{"compound": "α-cristobalite SiO2 cut along the (101) plane and hydroxylated to 4.9 Q³ Si–OH groups per nm²", "system": "etch step (*CH2)2(*O)SiF + HF(g) → (*CH2)2SiF2 + *OH (HF breaking the Si-O back bond; CH2 in place of two of the site's O neighbours), 1.63 nm² surface cell", "method": "r²SCAN+rVV10", "interatomic distance between the newly bonded Si and F atoms in the product [Å]": 1.61, "interatomic distance between the newly bonded O and H atoms in the product [Å]": 0.97}
{"compound": "Si(100)-(2×1), with one F on each dimer atom", "system": "etch step (*Si)CF3 → *SiF + CF2(g) (CF2 leaving; once the site has reacted with 2 F2; C in place of the reacting Si atom), 1.18 nm² cell", "method": "r²SCAN+rVV10", "remark": "may include the relief of strain in an etched pit; other bonds change too", "interatomic distance between the newly bonded Si and F atoms in the product [Å]": 1.61}